Calculated properties

BEEF-vdW gives CoRh4 [R-3m, No. 166] a N(E) within ~0.2 eV of EF of 1.307 states/eV per atom, a spin polarization near the Fermi level of -10.43 % and a largest atomic spin magnetic moment of 1.735 Bohr magnetons.
r²SCAN gives the (001) face of lacunar spinel GaSe8V4 [F-43m, No. 216] (thickness t = 10.0 Å) (remark: doubtful: the cells may differ in a second way, such as a distortion that only some of them made, so their differences needn't come from the stated change) a largest atomic spin magnetic moment of 1.855 Bohr magnetons.